r2SCANh run on Bi₂Sc₄O₉ in P1, triclinic finished: magnetic moment = 0.00 Bohr magnetons per atom
HSE06 run on CaMg(PO₄)F in C2/c, monoclinic finished: calculated VBM–CBM gap = 7.69 eV
Boltzmann equation in r2SCAN+rVV10 run on CuAl2AsSe2 in I-4m2 finished: lattice thermal conductivity anisotropy ratio κ_max/κ_min at 300 K (BTE, r2SCAN) = 2.07, κ_lat along the lowest-conductivity axis (T = 300 K, BTE, r²SCAN) = 5.22 W/(m K), mean fractional phonon linewidth ⟨Γ/ω⟩ at T = 300 K from vdW-corrected r²SCAN = 1.2 %, average lattice thermal conductivity at 300 K from the Boltzmann transport equation with r2SCAN = 8.96 W/(m K)
r2SCAN+rVV10 run on Cu2InAlTe4 in I-4 finished: a-axis lattice thermal conductivity at 300 K (r2SCAN, phonon BTE) = 8.50 W/(m K), b-axis κ_l at T = 300 K obtained by solving the BTE with the r²SCAN functional = 8.50 W/(m K), lattice thermal conductivity along the c axis at 300 K (BTE, r2SCAN) = 7.85 W/(m K), Λ_50 at 300 K (phonon BTE, r2SCAN) = 185.8 nm, directionally averaged lattice thermal conductivity κ_l at 300 K for a monoisotopic composition (Peierls–Boltzmann equation, r2SCAN) = 8.40 W/(m K), r2SCAN BTE 4ph share of heat-carrying phonon scattering at T = 300 K = 16.7 %
r2SCAN+rVV10 run on Mg3ZnO4 in Pmn21, (010) surface finished: VBM depth below vacuum = 6.00 eV
PBEsol run on Ni5Ge3 in C2/c, wavelength: 250, thickness: 10 finished: b* color value (+ yellow, − blue) = 10, CIELAB chroma = 10, fraction of incident solar radiation absorbed by a flat surface = 42 %, daylight transmittance at a film thickness of 10 nm = 35 %, width of the hyperbolic energy window = 0.00 eV, difference in reflectivity between polarization directions at a wavelength of 250 nm = 1 points
r2SCAN run on BiMnO₃ (bismuth manganite) in C2/c, monoclinic finished: bulk modulus = 124 GPa
r2SCAN+rVV10 run on HfZn₃(0001) slab in P6₃/mmc, hexagonal finished: surface energy γ = 1.82 J m-2
r2SCAN+rVV10 run on wurtzite-derived magnesium germanium nitride finished: formation energy = -0.79 eV/atom
r2SCAN+rVV10 run on CsTlTe₅ in Cmcm, orthorhombic finished: magnetic moment = 0.00 Bohr magnetons per atom
r2SCAN run on scheelite-type strontium molybdate finished: calculated VBM–CBM gap = 4.16 eV
r2SCAN+U run on La₃Mo₂O₁₀ in P1, triclinic finished: phonon mean free path at 50% cumulative lattice thermal conductivity at 300 K (BTE, r2SCAN+U) = 18.8 nm, four-phonon scattering fraction for heat-carrying modes at 300 K from the Boltzmann transport equation with r2SCAN+U = 5.0 %, normalised phonon thermal conductivity κ_ph/κ_ph,bulk at grain size d = 50 nm and T = 300 K (r2SCAN+U) = 72.6 %
r2SCAN run on PuB2C in R-3m (remark: the magnetic order is undecided) finished: maximum on-site magnetic moment = 4.49 μB, μ_0M_s = 0.44 T, absolute value of the spin polarization at E_F = 34 %, energy change from FM to the most stable non-FM ordering = -42 meV per magnetic atom
r2SCAN run on VNiP in Pnma finished: formation energy = -0.83 eV/atom
HSE06 run on Li₂Cu₅Si₄O₁₄ in P1̄, triclinic (remark: with a line 95% as strong at 993 cm⁻¹) finished: wavenumber of the most intense infrared band calculated with HSE06 = 907 1/cm
r2SCAN run on Hf₂InN in P6₃/mmc, hexagonal finished: √⟨v_F²⟩ = 5.57 10⁵ m/s, intraband plasma frequency for a-axis polarisation = 4.21 eV, b-axis plasma frequency = 4.21 eV, plasma frequency ω_p along c = 3.75 eV
LDA run on TaNiAs in Pnma, orthorhombic finished: bulk modulus = 231 GPa
r2SCAN run on CdAs₂ (cadmium diarsenide) in Pna2₁, orthorhombic finished: mean atomic volume = 27.4 Å^3/atom
Boltzmann equation in r2SCAN+rVV10 run on YAgTe₂ in P4̄2₁m, tetragonal finished: off-diagonal share of the lattice thermal conductivity at 300 K from r2SCAN Boltzmann transport = 14.56 %, lattice thermal conductivity anisotropy κ_max/κ_min at 300 K (dispersion-corrected r2SCAN) = 1.01, minimum over directions of the lattice thermal conductivity (LTC) at 300 K using r²SCAN with a dispersion correction = 1.13 W/(m K), mean fractional phonon linewidth ⟨Γ/ω⟩ at T = 300 K from vdW-corrected r²SCAN = 4.7 %, average lattice thermal conductivity at 300 K from the Boltzmann transport equation with r2SCAN = 1.13 W/(m K)
r2SCAN+rVV10 run on Na₂LiBe₂F₇(111) slab in P4̄2₁m, tetragonal finished: surface energy γ = 0.57 J m-2
the Boltzmann equation for a metal (on r2SCAN's electron-phonon coupling, with PBEsol's spin-orbit correction) run on Ti₅GaSb₃ in P6₃/mcm, hexagonal finished: electron mean free path λ at 300 K (r2SCAN, with any SOC correction) = 4.7 nm, phonon contribution to the electrical resistivity at 300 K at the r2SCAN level, with any spin-orbit coupling (SOC) correction included = 80.44 μΩ cm, line resistivity at 8 nm linewidth and 300 K (square cross-section, r2SCAN with any spin-orbit coupling correction) = 100.4 μΩ cm, electron mean free time in the Drude model at 300 K = 18.0 fs, maximum-to-minimum directional resistivity ratio from r2SCAN with any spin-orbit coupling correction = 1.21, minimum over directions of the phonon-limited resistivity ρ at 300 K (r2SCAN, with SOC correction if any) = 71.15 μΩ cm
r2SCAN, for the best-conducting or the mean polarisation run on Li₂PtIn in F4̄3m, cubic (remark: above a zero of ε1 at 4.22 eV that is too damped to count) finished: lowest plasmon energy (best-conducting or mean polarization) = 7.10 eV
r2SCAN run on Ba₂SiSe₄ in P2₁/m, monoclinic finished: density ρ = 4.76 g/cm³, energy relative to competing phases = -81 meV atom⁻¹, cohesive energy per atom = 4.40 eV/atom; vs experimental value: density = 4.9 g/cm³ (monoclinic, calculated from X-ray cell)
r2SCAN+rVV10 run on Th₄Ge₃S in I4/mmm, tetragonal finished: density ρ = 9.07 g/cm³, energy relative to competing phases = -4 meV atom⁻¹, cohesive energy per atom = 6.28 eV/atom, DOS at E_F = 0.42 per eV per atom
r2SCAN+rVV10 run on Cd3ZnS4 in P-43m, (110) surface finished: surface energy γ = 0.60 J m-2
HSE06 with independent particles, at long wavelengths run on Sr₂AmZrO₆ in P4/mmm, tetragonal finished: Δn(ω→0) (IPA on HSE06 bands) = 0.049, n(0) (HSE06, IPA) = 1.98
r2SCAN, with independent particles run on TaS₂ (tantalum disulfide) in P6₃mc, hexagonal finished: imaginary refractive index k of the film at 365 nm = 0.97, real part of the film's complex refractive index at 365 nm = 3.46
r2SCAN run on ZnAl₄As₄Se(112̄3) slab in R3m, rhombohedral (remark: may be polar) finished: surface energy γ = 0.90 J m-2
r2SCAN run on YCo₃(011̄5) slab in R3̄m, rhombohedral (remark: perhaps lowered by a distortion) finished: surface energy γ = 1.72 J m-2
r2SCAN+rVV10 run on Sr2CaSb2 in Ibam finished: formation energy = -1.19 eV/atom
r2SCAN run on HgBeSe₂ in I4̄2d, tetragonal finished: a-axis lattice thermal conductivity at 300 K (r2SCAN, phonon BTE) = 1.57 W/(m K), b-axis κ_l at T = 300 K obtained by solving the BTE with the r²SCAN functional = 1.57 W/(m K), lattice thermal conductivity along the c axis at 300 K (BTE, r2SCAN) = 1.40 W/(m K), Λ_50 at 300 K (phonon BTE, r2SCAN) = 66.8 nm, directionally averaged lattice thermal conductivity κ_l at 300 K for a monoisotopic composition (Peierls–Boltzmann equation, r2SCAN) = 1.52 W/(m K), r2SCAN BTE 4ph share of heat-carrying phonon scattering at T = 300 K = 27.0 %
r2SCAN run on Hf₄NiP in I422, tetragonal finished: √⟨v_F²⟩ = 2.34 10⁵ m/s